{"compound": "Li3MoO3F3", "space_group": "R3", "method": "r²SCAN", "ΔE_f [eV/atom]": -2.71}
{"compound": "KAg2VS4", "space_group": "I-42m", "method": "GGA-PBE", "ΔE_f [eV/atom]": -0.65}